DFT results

## an isolated pair of neutral Ne and Tc atoms, lowest electronic state found, spin-unrestricted
scalar-relativistic r²SCAN results
number of spin-up minus spin-down electrons with the atoms 0.2 Å apart: 3
number of spin-up minus spin-down electrons with the atoms 0.25 Å apart: 3
number of spin-up minus spin-down electrons with the atoms 0.3 Å apart: 3
number of spin-up minus spin-down electrons with the atoms 0.35 Å apart: 3
number of spin-up minus spin-down electrons with the atoms 0.4 Å apart: 3
number of spin-up minus spin-down electrons with the atoms 0.45 Å apart: 3

## amorphous SiO2 with 4.1 OH/nm², reaction [C5H9O2]* + Ru(EtCp)2 → EtCp* + [C5H9O2]Ru(EtCp) (Ru(EtCp)2 = bis(ethylcyclopentadienyl)ruthenium) at a full inhibitor layer of pivalic acid (bound by tBuCOOH + OH* → C5H9O2* + H2O; 2.8 per nm²), 1.45 nm² cell, gas at 10 Pa
transition-state theory on r²SCAN+rVV10 results
remark: not checked against measurements; from a constrained structure, not a true saddle; one patch of a glass that a learned potential made; the final products' energy is unknown; the slab has a lower form; with estimated vibrations
log10 of the net turnover frequency in s⁻¹ at 150 °C, neglecting competing reactions: -53.2
log10 of the net turnover frequency in s⁻¹ at 250 °C, neglecting competing reactions: -43.6
log10 of the net turnover frequency in s⁻¹ at 350 °C, neglecting competing reactions: -37.1

## step from cyclo[CH(O)CH2CH2CHCHCH2CH2CH]* and O* (initial state) to cyclo[CCH2CH2CH(O)CHCH2CH2CH]* and OH* (final state) on the Rh(211) facet
optB88-vdW//rev-vdW-DF2 results
remark: the same calculation in rev-vdW-DF2 missed its lab check
activation barrier with respect to the separately adsorbed reactants: 1.21 eV

## V_O in a TiN(001)/a-HfO2/TiN(001) stack, 4.3 Å from the electrode's outer plane at interface 1, in the amorphous HfO2, at a site bonded to 2 Hf, 8.6×10¹³ per cm²
DFT-HSE06 results
remark: one site in one model; only metastable here; far spins add noise; not checked against measurements
formation energy at the metal gate Fermi level, chemical potential from O2 molecules: 6.27 eV
scavenging energy for moving this site's O to an interstitial site inside the electrode (negative = favourable): 7.93 eV
scavenging energy for moving this site's O into an existing N vacancy in the electrode (negative = favourable): 2.24 eV
interface segregation energy of O from this site, nearer interface (negative if favourable): 2.28 eV

## the gas-phase reaction WCl6 → WCl5 + Cl
RPBE//PBE0-D3(BJ) results
remark: spin-orbit coupling is treated only roughly
enthalpy of reaction at 298 K: 215.8 kJ/mol

## ionization equilibrium [Al(C4H4O6)(H2O)4]⁺ ⇌ H⁺ + [Al(C4H3O6)(H2O)3] + H2O in aqueous media, ligand, in any protonation state: L-tartrate
ωB97M-V/SMD//B3LYP-D4 with 12 explicit outer waters results
remark: this method missed its lab check; the method's mean absolute error on like measurements is 1.6 log units
pKa value at 25 °C: 2.5
ΔrG° at 25 °C: 14.2 kJ/mol

## one Mn atom on free-standing single-layer h-BN with a tetravacancy (one N and its three neighbours) where O replaces each of the 6 rim atoms, where it lands
r²SCAN+rVV10 results
atoms-in-molecules (AIM) charge on Mn: 0.09 e
Hirshfeld magnetic moment of Mn: 5.01 μB
net spin moment: 5 μB
shortest Mn-O distance: 3.40 Å
shortest Mn-B distance: 3.68 Å

## thermal ALD cycle Ru(Me-amd)2(CO)2 / purge / O3 / purge for Ru on Ru(0001), doses: 10 Pa for 2 s then 100 Pa for 10 s, with 5 s purges, Me-amd: N,N'-dimethylacetamidinate
a mean-field microkinetic model on optB88-vdW//rev-vdW-DF2 (worse than guessing on published processes) results
remark: this model missed its lab check; the model has no sink for the precursor's carbon, so any that stays limits growth; no sign that the precursor is stable
highest temperature of the ALD window, scanned from 50 to 400 °C: 400 °C